{"compound": "α-cristobalite SiO2(101) with 4.9 single silanols per nm²", "system": "band of the O-H stretch of OH bonded to Hf and Si (one mode per cell) at the reacting site after the step O-H* + Hf(OMe)4 → O-Hf(OMe)3* + MeOH, 1.6 nm² cell", "method": "rev-vdW-DF2", "remark": "not checked against measurements; the product may have lower forms", "integrated IR absorption intensity per cell, polarised along the surface normal [km/mol]": 15}
{"compound": "α-Al2O3(0001) (hydroxylated, terminal OH: 5.1 nm⁻², bridging OH: 5.1 nm⁻²)", "system": "band of the O-H stretch of OH bonded to three Al (7 modes per cell), 1.4 nm² supercell", "method": "PBEsol", "remark": "not checked against measurements; rough, from few k-points", "infrared intensity per cell, sum of the two in-plane polarizations [km/mol]": 1200}
{"compound": "H-covered Si(001)-2×1", "system": "band of the symmetric B-H stretch of BH2 bonded to two Si (one mode per cell) at the reacting site after the step BH3(g) + H* → BH2* + H2(g) (at a surface Si atom), 2.4 nm² cell", "method": "r²SCAN+rVV10", "remark": "not checked against measurements; this method's intensities are noisy on Si and Ge, and weak ones by twofold or more; the product may have lower forms", "integrated IR absorption intensity per cell, polarised along the surface normal [km/mol]": 13}
{"compound": "otherwise H-covered Ge(001)-2×1, with its top layer of Si", "system": "band of the scissor of SiH2 bonded to two Ge (one mode per cell) at the reacting site before the step Cl* + H* → HCl(g) (with both atoms from the first of two neighbouring top atoms that aren't dimerised (SiH-Cl and SiH-H); each site atom also has an outer H), 2.6 nm² supercell", "method": "r²SCAN+rVV10", "remark": "not checked against measurements; this method's intensities are noisy on Si and Ge, and weak ones by twofold or more", "integrated IR absorption intensity per cell, polarised along the surface normal [km/mol]": 27}
{"compound": "NH2/NH-terminated β-Si3N4(0001) (6.0 NH2 nm⁻², 6.0 NH nm⁻²)", "system": "band of the umbrella of CH3 bonded to C (2 modes per cell) at the reacting site after the step N-H* + Hf(MeCp)2Me(OMe) → N-Hf(MeCp)2(OMe)* + CH4, 1.5 nm² supercell", "method": "PBEsol", "remark": "not checked against measurements; the product may have lower forms", "integrated IR absorption intensity per cell, polarised along the surface normal [km/mol]": 1.8}
{"compound": "TiN(111), with a full layer of NH in the places of the next N", "system": "band of the bend of NH bonded to three Ti (the 2nd highest in wavenumber of 3 such; 10 modes per cell), 0.9 nm² supercell", "method": "r²SCAN+rVV10", "remark": "not checked against measurements; an idealized termination; less sure, as it couples to atoms that were held", "integrated IR absorption intensity per cell, polarised along the surface normal [km/mol]": 0.0}
{"compound": "hydroxylated MgO(111), with 13.1 bridging OH per nm²", "system": "band of the Mo-O stretch of O bonded to three Mg and Mo (mixed with the skeletal bend at Mg bonded to six O; one mode per cell) at the reacting site after the step O-H* + MoO2Cl2 → O-MoO2Cl* + HCl, 0.9 nm² supercell", "method": "PBEsol", "remark": "not checked against measurements; the product may have lower forms; rough, from few k-points", "infrared intensity per cell, sum of the two in-plane polarizations [km/mol]": 400}